Simulation summary

Q: What does DFT (r2SCAN) give for the (100) face of monoclinic SrAl₂O₄ (space group P2₁) (terminated by O over 2 O)?
A: The energy of filled surface states above the top of the valence band is 1.09 eV, the surface LUMO depth below the bulk conduction band minimum is 0.51 eV and the mean in-plane tensile surface stress is -1.3 N/m.

Task: estimate the r2SCAN+U result for the (01-12) face of delafossite AgFeO₂ (space group R-3m) (terminated by O over AgFe).
Answer: energy of filled surface states above the top of the valence band 0.22 eV and mean in-plane tensile surface stress 0.7 N/m

Q: What does DFT (r2SCAN) give for the (211) face of orthorhombic CrN (space group Immm) (terminated by N over Cr)?
A: The energy of filled surface states above the top of the valence band is 0.28 eV and the mean in-plane tensile surface stress is 1.8 N/m.

Task: estimate the DFT (r2SCAN) result for the (111) face of thortveitite-type Y₂Si₂O₇ (terminated by O over YO).
Answer: energy of filled surface states above the top of the valence band 0.20 eV, surface LUMO depth below the bulk conduction band minimum 0.41 eV and mean in-plane tensile surface stress -0.1 N/m

Q: What does DFT (r2SCAN) give for the (10-14) surface of NaN3 (space group R-3m) (ending in N over NaN)?
A: The energy of filled surface states above the top of the valence band is 0.38 eV and the mean in-plane tensile surface stress is -0.6 N/m.

Q: What does r2SCAN+U give for the (001) face of monoclinic MnVF₅ (space group C2/c) (terminated by half a layer of MnF over F)?
A: The energy of filled surface states above the top of the valence band is 0.18 eV and the mean in-plane tensile surface stress is -0.1 N/m.

Task: estimate the DFT (r2SCAN) result for the (110) face of orthorhombic ordered Sc₀.₅Al₀.₅N (space group Pmc2₁) (terminated by ScAlN₂ over ScAlN₂).
Answer: energy of filled surface states above the top of the valence band 0.12 eV, surface LUMO depth below the bulk conduction band minimum 0.84 eV and mean in-plane tensile surface stress -0.2 N/m

Task: estimate the DFT (r2SCAN) result for the (11-20) face of hexagonal La₃NiAlS₇ (space group P6₃) (terminated by La over La).
Answer: energy of filled surface states above the top of the valence band 0.23 eV and mean in-plane tensile surface stress 0.4 N/m

Q: What does r2SCAN+U give for the (110) face of tetragonal CrTiTaO₆ (space group P4₂nm) (terminated by 3 O over Cr₂Ti₂Ta₂O₆)?
A: The energy of filled surface states above the top of the valence band is 0.65 eV, the surface LUMO depth below the bulk conduction band minimum is 0.39 eV and the mean in-plane tensile surface stress is 0.8 N/m.

Task: estimate the DFT (r2SCAN) result for the (10-11) face of trigonal CaRu₂O₆ (space group P-31m) (terminated by O over O and Ru).
Answer: energy of filled surface states above the top of the valence band 0.36 eV and mean in-plane tensile surface stress 0.7 N/m

Task: estimate the DFT (r2SCAN) result for the (001) face of monoclinic MgMo₂O₇ (space group P2₁/c) (terminated by O over half a layer of O and Mo).
Answer: energy of filled surface states above the top of the valence band 0.22 eV and mean in-plane tensile surface stress 0.7 N/m

Q: What does DFT (r2SCAN) give for the (10-10) surface of BaGa2O4 (space group P6322) (ending in Ba2O2 over Ga2O3 and, on the other side, ending in Ga2O3 over Ga2O3)?
A: The energy of filled surface states above the top of the valence band is 1.15 eV and the tensile surface stress averaged over both faces and all in-plane directions is 0.1 N/m.